DFT results

Task: estimate the AMSET without the carriers' screening of phonons (r2SCAN's bands fitted to HSE06's, with spin-orbit coupling) result for cubic zinc thioindate (Fd$\bar{3}$m, #227) (temperature: 900, bands: hse06, carriers: holes, doping: 19).
Answer: Seebeck coefficient calculated with AMSET at 900 K and a hole concentration of 10¹⁹ cm⁻³ 653 uV/K, AMSET-calculated p-type power factor maximized over carrier concentration at 900 K 13.1 μW/(cm K²), p-type PF_max (AMSET, best axis, 900 K) 13.1 μW/(cm K²), ratio of the maximum p-type power factor along the best axis to the worst-axis power factor at the same carrier concentration (AMSET, 900 K) 1.0 and dimensionless figure of merit at 900 K, optimized over hole concentration, for an assumed phonon thermal conductivity 0.93

Q: What does AMSET without the carriers' screening of phonons (r2SCAN's bands fitted to HSE06's, with spin-orbit coupling) give for Cd$_2$GeP$_4$Si (I$\bar{4}$, #82) (temperature: 900, bands: hse06, carriers: holes, doping: 19)?
A: The Seebeck coefficient calculated with AMSET at 900 K and a hole concentration of 10¹⁹ cm⁻³ is 486 uV/K, the AMSET-calculated p-type power factor maximized over carrier concentration at 900 K is 33.4 μW/(cm K²), the p-type PF_max (AMSET, best axis, 900 K) is 33.7 μW/(cm K²), the ratio of the maximum p-type power factor along the best axis to the worst-axis power factor at the same carrier concentration (AMSET, 900 K) is 1.0 and the dimensionless figure of merit at 900 K, optimized over hole concentration, for an assumed phonon thermal conductivity is 1.43.

Q: What does AMSET without the carriers' screening of phonons (r2SCAN's bands fitted to HSE06's, with spin-orbit coupling) give for tungsten(IV) selenide (R3m, #160)?
A: The Seebeck coefficient calculated with AMSET at 900 K and a hole concentration of 10¹⁹ cm⁻³ is 435 uV/K, the inverse hole lifetime due to polar phonons in the impurity-free crystal at 900 K is 4.7 per ps and the fraction of hole scattering due to polar phonons in the pure crystal at 900 K is 25 %.

Q: What does AMSET without the carriers' screening of phonons (r2SCAN's bands fitted to HSE06's, with spin-orbit coupling) give for CuHg2AlTe4 (I-4) (temperature: 900, bands: hse06, carriers: holes, doping: 19)?
A: The Seebeck coefficient calculated with AMSET at 900 K and a hole concentration of 10¹⁹ cm⁻³ is 412 uV/K, the AMSET-calculated p-type power factor maximized over carrier concentration at 900 K is 17.5 μW/(cm K²), the p-type PF_max (AMSET, best axis, 900 K) is 17.6 μW/(cm K²), the ratio of the maximum p-type power factor along the best axis to the worst-axis power factor at the same carrier concentration (AMSET, 900 K) is 1.0 and the dimensionless figure of merit at 900 K, optimized over hole concentration, for an assumed phonon thermal conductivity is 0.89.

Task: estimate the AMSET (r2SCAN's bands fitted to HSE06's, with spin-orbit coupling) result for MgO$_4$Te (P2/c, #13) (temperature: 900, bands: hse06, carriers: holes, doping: 19).
Answer: Seebeck coefficient calculated with AMSET at 900 K and a hole concentration of 10¹⁹ cm⁻³ 624 uV/K, AMSET-calculated p-type power factor maximized over carrier concentration at 900 K 9.0 μW/(cm K²), p-type PF_max (AMSET, best axis, 900 K) 17.3 μW/(cm K²), ratio of the maximum p-type power factor along the best axis to the worst-axis power factor at the same carrier concentration (AMSET, 900 K) 5.2 and dimensionless figure of merit at 900 K, optimized over hole concentration, for an assumed phonon thermal conductivity 0.66

Q: What does AMSET without the carriers' screening of phonons (r2SCAN's bands fitted to HSE06's, with spin-orbit coupling) give for In$_3$S$_6$Sc (I4$_1$/amd, #141) (temperature: 900, bands: hse06, carriers: holes, doping: 19)?
A: The Seebeck coefficient calculated with AMSET at 900 K and a hole concentration of 10¹⁹ cm⁻³ is 478 uV/K, the AMSET-calculated p-type power factor maximized over carrier concentration at 900 K is 4.0 μW/(cm K²), the p-type PF_max (AMSET, best axis, 900 K) is 5.8 μW/(cm K²), the ratio of the maximum p-type power factor along the best axis to the worst-axis power factor at the same carrier concentration (AMSET, 900 K) is 15.8 and the dimensionless figure of merit at 900 K, optimized over hole concentration, for an assumed phonon thermal conductivity is 0.33.

Task: estimate the AMSET without the carriers' screening of phonons (r2SCAN's bands fitted to HSE06's, with spin-orbit coupling) result for ilmenite-type CuO$_3$V (R$\bar{3}$, #148) (temperature: 900, bands: hse06, carriers: holes, doping: 19).
Answer: Seebeck coefficient calculated with AMSET at 900 K and a hole concentration of 10¹⁹ cm⁻³ 694 uV/K, AMSET-calculated p-type power factor maximized over carrier concentration at 900 K 4.0 μW/(cm K²), p-type PF_max (AMSET, best axis, 900 K) 4.5 μW/(cm K²), ratio of the maximum p-type power factor along the best axis to the worst-axis power factor at the same carrier concentration (AMSET, 900 K) 1.5 and dimensionless figure of merit at 900 K, optimized over hole concentration, for an assumed phonon thermal conductivity 0.34

Task: estimate the AMSET without the carriers' screening of phonons (r2SCAN's bands fitted to HSE06's, with spin-orbit coupling) result for RbLaS4 (P4/nbm, #125) (temperature: 900, bands: hse06, carriers: holes, doping: 19).
Answer: Seebeck coefficient calculated with AMSET at 900 K and a hole concentration of 10¹⁹ cm⁻³ 423 uV/K, AMSET-calculated p-type power factor maximized over carrier concentration at 900 K 4.4 μW/(cm K²), p-type PF_max (AMSET, best axis, 900 K) 6.6 μW/(cm K²), ratio of the maximum p-type power factor along the best axis to the worst-axis power factor at the same carrier concentration (AMSET, 900 K) 424.5 and dimensionless figure of merit at 900 K, optimized over hole concentration, for an assumed phonon thermal conductivity 0.35

Q: What does AMSET without the carriers' screening of phonons (r2SCAN's bands fitted to HSE06's, with spin-orbit coupling) give for Ca$_2$PbSnTe$_4$ (R$\bar{3}$m, #166) (temperature: 900, bands: hse06, carriers: holes, doping: 19)?
A: The Seebeck coefficient calculated with AMSET at 900 K and a hole concentration of 10¹⁹ cm⁻³ is 297 uV/K, the AMSET-calculated p-type power factor maximized over carrier concentration at 900 K is 1.6 μW/(cm K²), the p-type PF_max (AMSET, best axis, 900 K) is 2.3 μW/(cm K²), the ratio of the maximum p-type power factor along the best axis to the worst-axis power factor at the same carrier concentration (AMSET, 900 K) is 12.0 and the dimensionless figure of merit at 900 K, optimized over hole concentration, for an assumed phonon thermal conductivity is 0.13.

Task: estimate the AMSET without the carriers' screening of phonons (r2SCAN's bands fitted to HSE06's, with spin-orbit coupling) result for Ba$_2$CF$_2$N$_2$ (Cmce, #64) (temperature: 900, bands: hse06, carriers: holes, doping: 19).
Answer: Seebeck coefficient calculated with AMSET at 900 K and a hole concentration of 10¹⁹ cm⁻³ 560 uV/K, AMSET-calculated p-type power factor maximized over carrier concentration at 900 K 0.9 μW/(cm K²), p-type PF_max (AMSET, best axis, 900 K) 1.3 μW/(cm K²), ratio of the maximum p-type power factor along the best axis to the worst-axis power factor at the same carrier concentration (AMSET, 900 K) 59.6 and dimensionless figure of merit at 900 K, optimized over hole concentration, for an assumed phonon thermal conductivity 0.08

Q: What does AMSET without the carriers' screening of phonons (r2SCAN's bands fitted to HSE06's, with spin-orbit coupling) give for InAlSb2 (I-42d) (temperature: 900, bands: hse06, carriers: holes, doping: 19)?
A: The Seebeck coefficient calculated with AMSET at 900 K and a hole concentration of 10¹⁹ cm⁻³ is 390 uV/K, the AMSET-calculated p-type power factor maximized over carrier concentration at 900 K is 39.4 μW/(cm K²), the p-type PF_max (AMSET, best axis, 900 K) is 39.6 μW/(cm K²), the ratio of the maximum p-type power factor along the best axis to the worst-axis power factor at the same carrier concentration (AMSET, 900 K) is 1.0 and the dimensionless figure of merit at 900 K, optimized over hole concentration, for an assumed phonon thermal conductivity is 1.60.